| formula | method | remark | adsorption energy from the free atom (negative if bound) [eV] |
|---|---|---|---|
| isolated Zn adatom on θ-TaN (0001) whose next N sites are all taken by NH | rev-vdW-DF2 | the same calculation in r2SCAN+rVV10 missed its lab check on metal adatoms; an idealized termination | -0.166 |